Simulation summary

When the (100) surface of YVO3 in Pnma is calculated with r²SCAN, the E_surf is 1.50 J/m^2. We ran r2SCAN+rVV10 on the (201) face of SbSeBr in Pnma, no. 62 and found that its E_surf is 0.22 J/m^2. We ran r²SCAN on the (001) face of Fe2CoAl in Immm, no. 71 and found that its E_surf is 2.34 J/m^2. When the (112) face of SrTeO4 in I4_1/a, no. 88 is calculated with r²SCAN, the E_surf is 0.69 J/m^2. We ran r²SCAN on the (001) face of SrCaTi2O6 in Cmcm, no. 63 and found that its E_surf is 1.21 J/m^2. We ran r²SCAN on the (53-1) surface of V7W2Mo2 in C2/m and found that its E_surf is 3.06 J/m^2. When the (001) face of Bi2S6O21 in P-1, no. 2 is calculated with r2SCAN+rVV10, the E_surf is 0.22 J/m^2. We ran r2SCAN+rVV10 on the (10-17) face of Sn4GeTe4Se in R3m, no. 160 and found that its E_surf is 0.37 J/m^2. When the (101) face of Zr2Ga in I4/mcm, no. 140 is calculated with r²SCAN, the E_surf is 1.80 J/m^2. We ran r²SCAN on the (110) face of Sr2Fe(CN)2 in Ibam, no. 72 (spin polarisation off) and found that its E_surf is 1.04 J/m^2. When the (101) face of Cs2HgSnSe4 in I-42m, no. 121 is calculated with r²SCAN, the E_surf is 0.24 J/m^2. We ran r²SCAN on the (110) surface of ZrWO4 in P-1 and found that its E_surf is 1.55 J/m^2. We ran r²SCAN on the (21-31) face of Lu2FeAl3 in R-3m, no. 166 and found that its E_surf is 1.59 J/m^2. When the (100) face of Pd2PtCu in Cmmm, no. 65 is calculated with r²SCAN, the E_surf is 1.90 J/m^2. When the (010) face of GdAsO3 in P2_1/c, no. 14 is calculated with r²SCAN, the E_surf is 0.55 J/m^2. When the (110) surface of VMn2B4 in Immm is calculated with r²SCAN, the E_surf is 2.69 J/m^2. When the (21-1) face of ReRh2Pt2 in C2/m, no. 12 is calculated with r²SCAN, the E_surf is 2.22 J/m^2. We ran r²SCAN on the (2-10) face of Li6Sn2O7 in P-1, no. 2 and found that its E_surf is 0.81 J/m^2. We ran r2SCAN+rVV10 on the (0001) face of Bi2Ge2Se5 in P-3m1, no. 164 and found that its E_surf is 0.15 J/m^2. When the (100) face of TeSe in P1, no. 1 is calculated with r2SCAN+rVV10, the E_surf is 0.25 J/m^2. When the (121) surface of ScHf4NbSi4 in P4/m is calculated with r²SCAN, the E_surf is 1.99 J/m^2. When the (10-11) face of CoRu3 in P-6m2, no. 187 is calculated with r²SCAN, the E_surf is 2.88 J/m^2. When the (10-10) face of Ti10Sn3Sb3 in P-62m, no. 189 is calculated with PBEsol, the E_surf is 1.54 J/m^2. When the (10-10) face of CaCu5-type ThNi5 is calculated with r²SCAN, the E_surf is 2.10 J/m^2. When the (111) face of CoCrO4 in Cmcm, no. 63 is calculated with r²SCAN, the E_surf is 0.61 J/m^2. We ran r²SCAN on the (013) face of MoMn2B4 in Immm, no. 71 and found that its E_surf is 2.35 J/m^2. When the (0001) face of Ti2PdC in P6_3/mmc, no. 194 is calculated with r²SCAN, the E_surf is 1.76 J/m^2. We ran r2SCAN+D4 on the (0001) surface of pilsenite (Bi4Te3) in R-3m and found that its E_surf is 0.18 J/m^2. When the (111) surface of Fe3Sn7 in Im-3m is calculated with r²SCAN, the E_surf is 0.63 J/m^2. We ran r²SCAN on the (113) face of LiFe3Ni12 in P4/mmm, no. 123 and found that its E_surf is 2.27 J/m^2. We ran r2SCAN+rVV10 on the (112) face of ordered Cd0.5Zn0.5Se in P-4m2, no. 115 and found that its E_surf is 0.50 J/m^2. When the (102) face of Pd4InSi in Pnma, no. 62 is calculated with r²SCAN, the E_surf is 1.40 J/m^2.